Computed values

Formula & Space group & Method & Modulus of elasticity in shear [GPa] & Young's modulus [GPa] \\
\hline
CoBe$_8$Ga & #166 & r²SCAN & 106 & 254 \\
Rb$_3$AsTe$_3$ & #15 & r²SCAN+rVV10 & 8 & 20 \\
YTiNbO$_6$ & #14 & r²SCAN & 79 & 205 \\
BaAl$_2$Sb$_2$O$_7$ & #155 & r²SCAN+rVV10 & 25 & 66 \\